DFT results

Formula, Space group, Case, Theory, Remark, Result
h-BN-like bulk Al0.75Sc0.25N (layers kept flat) with 4.17% cation-site Mg and 4.17% anion-site O substitution, -, "σ = 0, single SQS configuration, Al34Sc12Mg2N46O2", r²SCAN+rVV10, -, effective number of nearest neighbors of N 4.6; average bond distance of N to its bonded neighbors 1.996 Å; effective number of nearest neighbors of O 4.1; average bond distance of O to its bonded neighbors 2.018 Å
gas-phase DEA channel Zr(SH)4 + e⁻ → Zr(SH)3⁻ (rearranged) + SH, -, -, r²SCAN-D4//ωB97X-D3(BJ), not checked against measurements, minimum energy thermochemically required for the reaction at 0 K 0.53 eV
MoCl5/(2×1)-O/Mo(110) with half a monolayer of threefold-site O, -, 0.89 intact molecules per nm², rev-vdW-DF2, "partly dissociated, with a bond stretched by over 18%; at best metastable, as a reacted form is lower in r2SCAN+rVV10", "min. d(Cl–Mo), adsorbate Cl to surface Mo 2.52 Å"
wurtzite GaN co-doped with Sr (12.5% of cation sites) and Sn (12.5% of cation sites), -, "σ = 0, single SQS configuration, Ga36Sr6Sn6N48", r²SCAN+rVV10, "the gap is narrow, which makes responses unsure", effective polar phonon frequency perpendicular to c 480 1/cm; effective frequency of polar phonons polarized along c 460 1/cm
CuAl2, I4/mcm, "B migration by the interstitial mechanism, at the highest saddle for diffusion along [001], B next to 4 Al and 2 Cu", DFT (r2SCAN), -, energy ħω of the lower of the two B modes transverse to the diffusion path (frozen lattice) 62 meV; vibrational quantum of B for the higher of two modes orthogonal to the reaction coordinate (rigid host) 76 meV
a-Si3N4 with 4.3 NH2/nm² and 4.3 NH/nm², -, "reaction [C2H3O2]* + HfCp2Me2 → Me* + [C2H3O2]Hf(C5H5)2Me (HfCp2Me2 = bis(cyclopentadienyl)dimethylhafnium) at a full inhibitor layer of acetic acid (bound by AcOH + NH2* → C2H3O2* + NH3; 4.3 per nm²), less one molecule per cell,, surface cell area 1.16 nm², p = 10 Pa", transition-state theory on optB88-vdW//r²SCAN+rVV10, not checked against measurements; its edge-sharing tetrahedra may be unusually reactive; one patch of a glass that a learned potential made; the slab has a lower form; with estimated vibrations, "base-10 logarithm of the per-site net rate in s⁻¹ at 150 °C, assuming no competing reactions -16.4; base-10 logarithm of the per-site net rate in s⁻¹ at 250 °C, assuming no competing reactions -13.9; base-10 logarithm of the per-site net rate in s⁻¹ at 350 °C, assuming no competing reactions -12.2"
atomic H on the unpassivated (001) facet of m-WO3, -, 0.92 adsorbates per nm², RPBE-D3//r²SCAN+rVV10, "not checked against measurements; the gap nearly closes, so it's sensitive to the cell and method", "adsorption energy (negative if bound) -2.73 eV; adsorption energy E_ads, with ½ E(H2) as the adsorbate reference -0.44 eV"
α-quartz SiO2, -, "complex formed by B at the Si position and F at the O position, lowest-energy configuration for each charge state", hybrid DFT (HSE06), not checked against measurements, "relaxation volume in charge state 0 -5.5 Å³; formation energy sensitivity to equibiaxial tensile strain in the (001) plane for the defect with charge 0, ∂E_form/∂ε 24 meV/%; lowest slope of formation energy vs. tensile strain among defect orientations, uniaxial stress along [100], charge 0 -6 meV/%; maximum ∂E_form/∂ε over orientations, uniaxial tension along [100] with lateral relaxation, charge state 0 41 meV/%"
reaction Hdmpd* → dmpd* + H* on Ru(0001), -, "Hdmpd: 2,4-dimethyl-1,3-pentadiene, dmpd: 2,4-dimethylpentadienyl", harmonic transition-state theory on r²SCAN+rVV10//rev-vdW-DF2, the same calculation in rev-vdW-DF2 missed its lab check on barriers, "log10 of the forward rate constant in s⁻¹ at 200 °C 9.3; log10 of the forward rate constant in s⁻¹ at 300 °C 9.9; log10 of the forward rate constant in s⁻¹ at 400 °C 10.4; log10(k_rev/s⁻¹) at 300 °C, per site at unit coverages 3.2; base-10 logarithm of the reactive sticking coefficient at 300 °C 0.0"
Hg7 K2, "P-3m1, No. 164", r2SCAN-optimized geometry, DFT (r2SCAN), -, "a-axis ρ₀λ figure of merit in the constant-mean-free-path approximation 24.3 ×10⁻¹⁶ Ω m²; resistivity–mean free path product for transport along c, constant-λ approximation 24.6 ×10⁻¹⁶ Ω m²; constant-mean-free-path ρλ (harmonic mean over the three principal axes) 24.4 ×10⁻¹⁶ Ω m²"
the reaction Al(C2H5)I2* → Al(C2H5)I* + I* on Al/Sc-terminated Al3Sc(111), -, -, harmonic transition-state theory on optB88-vdW//rev-vdW-DF2, the same calculation in rev-vdW-DF2 missed its lab check on barriers, "log10 of the forward rate constant in s⁻¹ at 200 °C 11.1; log10 of the forward rate constant in s⁻¹ at 300 °C 11.4; log10 of the forward rate constant in s⁻¹ at 400 °C 11.6; log10(k_rev/s⁻¹) at 300 °C, per site at unit coverages 10.7; base-10 logarithm of the reactive sticking coefficient at 300 °C 0.0"
gaseous Mo(tBu)Cl5, -, name: (tert-butyl)pentachloromolybdenum, PBE0-D3(BJ)//ωB97X-D3(BJ), not checked against measurements; lacks the spin-orbit correction, VDE of the rearranged anion 2.45 eV
gaseous Zr(OMe)4, -, name: tetramethoxozirconium, ωB97M-V//ωB97X-D3(BJ), -, O 2p AO contribution to the ionized MO (vertical ionization) 79 %; H 1s AO contribution to the ionized MO (vertical ionization) 14 %; C 2p AO contribution to the ionized MO (vertical ionization) 6 %; √⟨r²⟩ of the orbital emptied upon vertical ionization 2.4 Å
Ga1 In1 O4 Zn1, "P2/m, No. 10", "complex formed by Mg at the Zn position and Sn at the Ga position, Ga and Zn ordered in rows, charge +1, atom: Sn with 5 O at 1.97 to 2.12 Å, part of the defect", PBEsol ΔSCF on r²SCAN geometries, "such values missed their lab check, which had only other elements", Sn 3d XPS chemical shift vs. Sn on the Ga site (q = +1) 0.01 eV
reaction of H2O2 with SiH2(OH)(SbH2) in water to give H2O and SiH2(OH)(OSbH2), -, "un-ionized molecules at 1 M in pure water, without explicit solvation", DLPNO-CCSD(T)/CBS//B3LYP-D4 plus ωB97M-V/SMD solvation, checked against only a few measurements, free energy of reaction ΔG_r (T = 25 °C) -432.7 kJ/mol
"hydroxylated tetragonal SrTiO3(001), SrO-ended, with 3.3 OH that bridge two Sr and 3.3 lattice OH per nm²", -, "band of the bend of OH bonded to two Sr and Ti (the lower in wavenumber of 2 such; 4 modes per cell), cell covering 1.2 square nanometres", DFT-PBEsol, not checked against measurements; the real surface's full reconstruction is left out, I_IR per cell (E ⊥ surface) 0.0 km/mol
amorphous In-Ga-Zn oxide (In:Ga:Zn = 1:3:6), -, "Zn atom (bonded to 4 O; 2.73 Å from the defect) at interstitial H (charge +1; as a hydroxyl; nearest metals Ga at 2.4 Å, In at 2.6 Å, In at 2.6 Å, Zn at 2.7 Å and Zn at 2.9 Å)", HSE06 on r²SCAN geometries, such values missed their lab check; a learned potential made the glass, ⁶⁷Zn C_Q -19.9 MHz
In1 N1, "P6_3mc, No. 186", "growth-type intrinsic stacking fault (I1) on (0001), spacing between periodic images d = 49 Å", TASK on r²SCAN geometries, not checked against measurements, calculated band gap reduction 0.036 eV; ΔE_v relative to the perfect crystal 0.019 eV; CBM shift relative to the perfect crystal -0.017 eV
IrCuB, Fdd2, "r2SCAN structure, axes c < a < b", LAK, -, G/A (ballistic) across (111) 0.191 ×10¹⁵ S/m²
an isolated pair of neutral B and Sb atoms, -, "lowest electronic state found, relative to the separate atoms", scalar-relativistic MP2, not checked against measurements, pair potential V(r) at r = 1.5 Å 2.686 eV; pair potential V(r) at r = 1.6 Å 0.411 eV; pair potential V(r) at r = 1.8 Å -1.729 eV; pair potential V(r) at r = 2 Å -2.070 eV
solid W(C4H6)(CO)4 (C4H6 has SMILES C=CC=C), -, "molecular crystal, space group P-1, 2 formula units per primitive cell, hypothetical packing copied from the Cr analogue", r²SCAN-D4//rev-vdW-DF2, the same calculation in rev-vdW-DF2 missed its lab check on differences between like compounds, electronic sublimation energy (no vibrational corrections) 84.5 kJ/mol; sublimation enthalpy ΔH_sub at 298 K 79.0 kJ/mol; ΔE_disp (D4 part of the static sublimation energy) 46.3 kJ/mol
reaction in which aqueous H2O2 retains its O–O bond while splitting the Zr–N bond of a ZrF3-NHZr(OH)3 cluster mimicking an oxidized zirconium nitride surface, -, "extra explicit waters: 3, etchant: 1 M, path: new group binds to the metal first", ωB97M-V/SMD//B3LYP-D4, "this method missed its lab check; the metal has fewer neighbors than in many solids, so may react far more easily than its film; the metal may hold too few waters; ωB97M-V's barriers on metals are below measured ones; forms with a further bridge, which can be much lower, were left out", "electronic part (gas phase) of the Gibbs activation barrier at 25 °C 5.5 kJ/mol; ΔΔG‡_solv (continuum model, 25 °C) 57.9 kJ/mol; zero-point component ΔE_ZPE of the Gibbs activation energy at 25 °C -9.4 kJ/mol; thermal enthalpy correction to ΔG‡ (excluding ZPE) at 25 °C 0.6 kJ/mol; ΔG‡ − ΔH‡ at 25 °C (entropic term, −TΔS‡) -1.8 kJ/mol"
the gas-phase dissociative ionization e⁻ + Zn(OH)(iPr-amd) → Zn(OH) + iPr-amd⁺ (rearranged) + 2 e⁻, -, "iPr-amd: N,N'-diisopropylacetamidinato", PBE0-D3(BJ)//ωB97X-D3(BJ), not checked against measurements, minimum energy thermochemically required for the reaction at 0 K 9.19 eV
pristine W(100), -, "one impact of a neutral 25 eV He atom, incident along the normal, on a line that passes 1.36 Å from W at the top and 1.23 Å from W 1.5 Å below the top, slab at 0 K", r²SCAN molecular dynamics, "one trajectory, not a mean", smallest projectile–W internuclear distance during the collision 1.12 Å; highest single-atom tungsten recoil energy in the target 0.85 eV
Al(CH3CH(CH2)CH3)(N(CH3)2) adsorbed on Al-terminated Al3Ti(110), -, -, r²SCAN+rVV10//rev-vdW-DF2, the same calculation in rev-vdW-DF2 missed its lab check, "formation energy taking Al(s), CH4(g), NH3(g) and H2(g) as the reference states 2.75 eV"
Au5 Ca1, "F-43m, No. 216", r2SCAN-optimized geometry, DFT-PBEsol, -, Fermi velocity averaged over the Fermi surface 7.81 ×10⁵ m/s
Al_In-H complex near the amorphous Al2O3/bixbyite In2O3(001) interface, -, "6.6 Å deep in bixbyite-phase In2O3, relative to interface 1", TASK, one site in one model; shallow levels aren't counted, stable defect charge q over the entire band gap of bixbyite-type In2O3 1 e
zinc-blende GaAs, "F-43m, No. 216", "H interstitial, charge -1, atom: As with 4 Ga at 2.44 to 2.91 Å, 4.6 Å from the defect", PBEsol ΔSCF on r²SCAN geometries, such values missed their lab check; one k-point can split like atoms by about 0.3 eV, As 3d core-level binding energy shift from the defect-free crystal -0.62 eV
Ga2O3 in the amorphous phase, -, "O atom (bonded to 4 Ga; 3.31 Å from the defect) at interstitial H (charge -1; as H on metal; nearest metals Ga at 1.6 Å, Ga at 2.8 Å, Ga at 2.9 Å, Ga at 3.0 Å and Ga at 3.2 Å)", HSE06 on r²SCAN geometries, such values missed their lab check; a learned potential made the glass; usually not the lowest form at this charge, electric quadrupole coupling constant C_Q of the O-17 nucleus 2.88 MHz
"S–Cl pair (neutral atoms, isolated)", -, "zero of energy at infinitely separated atoms, lowest electronic state obtained", scalar-relativistic Hartree-Fock, not checked against measurements, pair potential V(r) at r = 1.6 Å 1.835 eV; pair potential V(r) at r = 1.8 Å -0.745 eV
gas-phase reaction [Sn(OEt)2]2 → 2 Sn(OEt)2, -, -, a collision-limit estimate on r²SCAN-D4//PBE0-D3(BJ), not checked against measurements, log10 of the upper-bound first-order rate constant (s⁻¹) in the high-pressure limit at 200 °C 1.6; log10 of the upper-bound first-order rate constant (s⁻¹) in the high-pressure limit at 300 °C 4.8; log10 of the upper-bound first-order rate constant (s⁻¹) in the high-pressure limit at 400 °C 7.0
gas-phase dissociative electron attachment e⁻ + AlF3(SMe2) → AlF2(SMe2) + F⁻, -, -, ωB97M-V//ωB97X-D3(BJ), not checked against measurements, minimum energy thermochemically required for the reaction at 0 K 3.74 eV